Computed values

## Mg2TeS (I-42d)
r²SCAN+rVV10 and r²SCAN results
strongest infrared line: 295 cm-1
strongest infrared line's intensity: 396 km/mol
total infrared intensity: 1395 km/mol
highest polar longitudinal frequency: 387 cm-1

## KNiPO4·H2O (Pmn21)
r²SCAN+U and HSE06 results
strongest infrared line: 3543 cm-1
strongest infrared line's intensity: 1061 km/mol
total infrared intensity: 6266 km/mol
highest polar longitudinal frequency: 3570 cm-1

## CoGe(BO₃)₂ (R3̄, rhombohedral)
r²SCAN+U and HSE06 results
strongest infrared line: 1248 cm-1
strongest infrared line's intensity: 5198 km/mol
total infrared intensity: 8468 km/mol
highest polar longitudinal frequency: 1421 cm-1

## KCuUSe₃ (Cmcm, orthorhombic)
r²SCAN+rVV10 and HSE06 results
strongest infrared line: 147 cm-1
strongest infrared line's intensity: 347 km/mol
total infrared intensity: 977 km/mol
highest polar longitudinal frequency: 224 cm-1

## BaCu₂GeSe₄ (P3₁21, trigonal)
r²SCAN+rVV10 and r²SCAN results
strongest infrared line: 262 cm-1
strongest infrared line's intensity: 117 km/mol
total infrared intensity: 1007 km/mol
highest polar longitudinal frequency: 283 cm-1

## MgNiGeO4 (Imma)
r²SCAN+U and HSE06 results
strongest infrared line: 654 cm-1
strongest infrared line's intensity: 673 km/mol
total infrared intensity: 4146 km/mol
highest polar longitudinal frequency: 797 cm-1

## Ba₂MgAsP (Cmc2₁, orthorhombic)
r²SCAN+rVV10 and r²SCAN results
strongest infrared line: 197 cm-1
strongest infrared line's intensity: 447 km/mol
total infrared intensity: 2094 km/mol
highest polar longitudinal frequency: 297 cm-1

## V3O5 (P2/c)
r²SCAN+U and PBEsol+U results
strongest infrared line: 494 cm-1
strongest infrared line's intensity: 1496 km/mol
total infrared intensity: 8751 km/mol
highest polar longitudinal frequency: 740 cm-1

## wurtz-kesterite Ag₂ZnSiS₄
DFT (r2SCAN) results
strongest infrared line: 502 cm-1
strongest infrared line's intensity: 601 km/mol
total infrared intensity: 2546 km/mol
highest polar longitudinal frequency: 534 cm-1

## PtTe2F (C2/m)
r²SCAN+rVV10 and r²SCAN results
strongest infrared line: 343 cm-1
strongest infrared line's intensity: 1288 km/mol
total infrared intensity: 1724 km/mol
highest polar longitudinal frequency: 420 cm-1

## LiPb₂B₅O₁₀ (P2₁/m, monoclinic)
DFT (r2SCAN) results
strongest infrared line: 1285 cm-1
strongest infrared line's intensity: 2435 km/mol
total infrared intensity: 15955 km/mol
highest polar longitudinal frequency: 1465 cm-1

## CsY(SeO₃)₂ (Pa3̄, cubic)
DFT (r2SCAN) results
strongest infrared line: 698 cm-1
strongest infrared line's intensity: 4342 km/mol
total infrared intensity: 6671 km/mol
highest polar longitudinal frequency: 854 cm-1